Computed values

amorphous mixed oxide of indium, gallium and zinc in the atomic proportions 3:2:1, O atom (bonded to 3 In and 1 Ga; 2.88 Å from the defect) at an O vacancy holding two H (charge 0; as two H on metals; the missing O was bonded to 1 In and 2 Ga; nearest metals Ga at 2.1 Å, In at 2.1 Å, Ga at 2.4 Å, Ga at 3.2 Å and In at 3.7 Å) / HSE06 on r²SCAN geometries (remark: such values missed their lab check; a learned potential made the glass) / electric quadrupole coupling constant C_Q of the O-17 nucleus 2.03 MHz
amorphous mixed oxide of indium, gallium and zinc in the atomic proportions 1:4:1, O atom (of a hydroxyl; neighbours In at 2.08 Å (which has 5 O), Ga at 2.13 Å (5 O), In at 2.36 Å (6 O); H at 0.965 Å; 0.97 Å from the defect) at interstitial H (charge -1; as a hydroxyl; nearest metals Ga at 2.5 Å, Ga at 2.7 Å, In at 2.7 Å, In at 2.7 Å and Zn at 2.8 Å) / HSE06 on r²SCAN geometries (remark: such values missed their lab check; a learned potential made the glass; metals trap two of the electrons, and in HSE06 such forms are almost never as stable as charge +1; includes a lasting rearrangement of the glass) / electric quadrupole coupling constant C_Q of the O-17 nucleus -6.45 MHz / quadrupolar asymmetry parameter ηQ 0.66
amorphous In2O3, O atom (bonded to 4 In; 2.63 Å from the defect) at an O vacancy holding one H (charge -1; as H on metal; the missing O was bonded to 4 In; nearest metals In at 1.9 Å, In at 2.2 Å, In at 2.4 Å, In at 2.4 Å and In at 3.4 Å) / HSE06 on r²SCAN geometries (remark: such values missed their lab check; a learned potential made the glass; it may ionize in a larger cell; metals trap two of the electrons, and in HSE06 such forms are almost never as stable as charge +1; includes a lasting rearrangement of the glass) / electric quadrupole coupling constant C_Q of the O-17 nucleus -1.44 MHz
amorphous oxide of In and Zn in the atomic ratio 1:1, O atom (bonded to 1 In and 2 Zn at 1.92 to 2.04 Å), undefected host, quenched structure no. 7 / DFT (r2SCAN) (remark: such values missed their lab check; a learned potential made the glass) / electric quadrupole coupling constant C_Q of the O-17 nucleus 6.32 MHz / quadrupolar asymmetry parameter ηQ 0.51